{"compound": "substitutional Ag on Si sites at the (011) twin boundary of MnP-type NiSi", "system": "most stable site, one solute atom per 0.66 nm²", "method": "DFT (r2SCAN)", "distance between the silver solute and its closest nickel neighbor [Å]": 2.48, "distance between the silver solute and its closest silicon neighbor [Å]": 2.64, "QTAIM charge of the Ag solute [e]": -0.07, "atomic volume of the Ag solute (Voronoi) [Å^3]": 14.4}